First-principles data

We ran r²SCAN on r²SCAN+rVV10 geometries on a surface Hf atom (bonded to 6 O, and to N of the adsorbate; 1.9 Å below the adsorbate-free surface's top heavy atom) beside the adsorbed product of the step O-H* + Sn(NMe2)4 → O-Sn(NMe2)3* + HNMe2 on hydroxylated monoclinic HfO2(-111) slab carrying 2.3 terminal OH groups, 2.3 bridging OH groups and 2.3 H2O molecules per square nanometer of surface (0.76 nm⁻² coverage) (remark: the product may have lower forms) and found that its Bader charge of Hf (ground state) is 2.65 e and its Bader charge of Hf (with the core hole, counting its charge) is 2.77 e.